DFT results

* ZrTi2SnS8 in P2/m, monoclinic, (001) in-plane biaxial strain of +1.5%, no out-of-plane cell relaxation: DFT (LDA) calculated band gap 0.0 eV
* Sc2AlN3 in P-3m1, trigonal: evGW0@PBEsol calculated band gap 1.6 eV
* ordered Sn0.5Si1.5GeC in Pmm2, orthorhombic: DFT-r2SCAN calculated band gap 0.0 eV
* LaCuSb in P63mc, on the lattice of LaPtSb: DFT-HSE06 calculated band gap 0.0 eV
* Ge5Si in Imm2, orthorhombic: HISS calculated band gap 1.3 eV
* Hf2W3CN4 in P3m1, trigonal: DFT-HSE06 calculated band gap 0.0 eV
* Sr2RhZn in R3m, rhombohedral: DFT-HSE06 calculated band gap 0.0 eV
* ordered Cd0.75Zn0.25S0.75Te0.25 in Pm, monoclinic, (010) in-plane biaxial strain of +1%, no out-of-plane cell relaxation: DD-r2SCANH calculated band gap 2.1 eV